First-principles data

formula & system & method & remark & adsorption energy, with more negative values meaning stronger binding [eV] & E$_{ads}$ − E$_{ads}$(clean surface), positive if weaker [eV] \\
\hline
CO adsorbed on Ir(111) precovered with 5.8 CO per nm² & 1.03 nm² cell & RPBE//rev-vdW-DF2 & the same calculation in rev-vdW-DF2 missed its lab check on clean surfaces & -1.43 & 0.37 \\